| Formula | Space group | System | Functional | Remark | Result |
|---|---|---|---|---|---|
| hexagonal silver monoiodide | No. 186 | neutral iodine vacancy (V$_{\mathrm{I}}$) (site 2 of 2), 32 atoms per supercell | DSH | - | theoretical electronic gap between occupied and empty levels 0.000 eV |
| rhombohedral Sc$_{2}$TeSe | No. 160 | iodine replacing tellurium (I$_{\mathrm{Te}}$), 1 in every 7 substituted | r²SCAN+SOC | - | mean density of states in a window of roughly ±0.4 eV centred on E$_{F}$ 0.571 states/eV per atom |
| rhombohedral Sn$_{4}$Ir$_{3}$ | No. 166 | (10$\bar{1}$1)-oriented surface, film thickness 7.1 Å | optPBE-vdW | doubtful: it includes the strain energy of another functional's geometry | specific surface energy 1.0 J/m2 |
| RbKCa2Sb2 | P4mm | neutral Rb-on-K antisite, 24-atom cell | r²SCAN | - | theoretical largest spacing between adjacent energy levels near the Fermi level 1.942 eV; theoretical electronic gap between occupied and empty levels 1.942 eV |
| tetragonal In$_{2}$KClBr$_{2}$ | No. 139 | - | GGA-PBEsol | - | optical reflectance for 589 nm light 22.18 %; refractive index at 589 nm 2.726; k at 589 nm 0.359; refractive index at 193 nm 1.528; k at 193 nm 1.177 |
| monoclinic Ga$_{3}$CuTi$_{3}$ | No. 12 | (100)-oriented surface, film thickness 9.8 Å | r²SCAN | - | mean distance to the closest neighbouring atom 2.543 Å; geometric slab thickness excluding atomic radii 9.474 Å; smallest interatomic separation 2.394 Å |
| Sr5Bi3O | Fmmm | Sb substituting for Bi (9-fold site), 1 in 12 | GGA-PBEsol | doubtful: the cells may differ in a second way, such as a distortion that only some of them made, so their differences needn't come from the stated change | lattice parameter along the a axis 12.12 Å; lattice parameter b 12.65 Å; c lattice constant 15.20 Å; average distance from the impurity site to the 9 nearest atoms 3.449 Å; lattice volume change on a per-atom basis -0.319 % |
| rhombohedral Pd$_{3}$Se$_{2}$ | No. 146 | sulfur replacing selenium (S$_{\mathrm{Se}}$), 1 in every 14 substituted | r²SCAN+SOC | - | mean density of states in a window of roughly ±0.4 eV centred on E$_{F}$ 0.382 states/eV per atom |
| Sn5Ge7 | P3 | Ga substituting for Sn (next to 1 Ge and 3 Sn), 1 in 15 | LDA | doubtful: it includes the strain energy of another functional's geometry | substitution energy -0.1 eV |
| monoclinic AsTe$_{2}$ | No. 4 | - | HSE06+D3(BJ) | - | theoretical largest spacing between adjacent energy levels near the Fermi level 0.331 eV; theoretical electronic gap between occupied and empty levels 0.331 eV |
| orthorhombic BiCa$_{2}$SbO$_{7}$ | No. 74 | - | GGA-PBEsol | - | enthalpy of mixing ΔH$_{mix}$ from the Imma end members Ca$_{2}$Bi$_{2}$O$_{7}$ and Ca$_{2}$Sb$_{2}$O$_{7}$ 19.24 meV per atom |
| hexagonal OsScGe | No. 189 | (10$\bar{1}$0)-oriented surface, film thickness 18.0 Å | mBEEF | - | work function φ 4.2 eV |
| orthorhombic diyttrium tritelluride | No. 70 | (001)-oriented surface, film thickness 12.9 Å | HSE | - | VBM depth below vacuum 5.5 eV |
| tetragonal Zn$_{3}$Hf$_{5}$ | No. 123 | (110)-oriented surface, film thickness 4.5 Å | r²SCAN | - | mean density of states in a window of roughly ±0.2 eV centred on E$_{F}$ 1.181 states/eV per atom |
| tetragonal Zn$_{4}$AgSr$_{5}$ | No. 123 | - | GGA-PBEsol | - | mean density of states in a window of roughly ±0.2 eV centred on E$_{F}$ 0.696 states/eV per atom |
| Pt3PdNi4 | P4mm | (110) surface, 9.5 Å film | r²SCAN | - | total magnetic moment per atom 0.6 μB per atom |
| tetragonal Mn$_{2}$ZrP$_{2}$ | No. 139 | (100)-oriented surface, film thickness 3.8 Å | GGA-PBEsol | - | specific surface energy 2.5 J/m2 |
| cubic Cr$_{23}$C$_{6}$ | No. 225 | germanium replacing chromium (Ge$_{\mathrm{Cr}}$) (12-fold site), 1 in every 23 substituted | r²SCAN | - | substitution energy -1.2 eV |
| chalcopyrite ZnGeAs2 | I-42d | Fe substituting for Zn, 1 in 8 | r²SCAN | - | lattice parameter along the a axis 5.687 Å; c lattice constant 11.14 Å; average distance from the impurity site to the 4 nearest atoms 2.422 Å; lattice volume change on a per-atom basis -0.044 % |
| tetragonal GeSiC | No. 119 | phosphorus replacing silicon (P$_{\mathrm{Si}}$), 1 in every 10 substituted | HSE | - | mean density of states in a window of roughly ±0.4 eV centred on E$_{F}$ 0.094 states/eV per atom |
| tetragonal InIr$_{2}$Zr | No. 139 | (100)-oriented surface, film thickness 4.3 Å | LDA | - | work function φ 4.4 eV |
| tetragonal Tl$_{2}$AgPdCl$_{6}$ | No. 87 | cadmium replacing thallium (Cd$_{\mathrm{Tl}}$), 1 in every 6 substituted | vdW-DF-C09 | doubtful: it includes the strain energy of another functional's geometry | substitution energy 0.4 eV |
| trigonal Ni$_{2}$ScLaSi$_{2}$ | No. 164 | (11$\bar{2}$0)-oriented surface, film thickness 4.1 Å | r²SCAN+rVV10 | - | work function φ 3.5 eV |
| Tl2PtCl5Br | I4mm | (100) surface, 6.9 Å film | r²SCAN | - | VBM depth below vacuum 7.2 eV |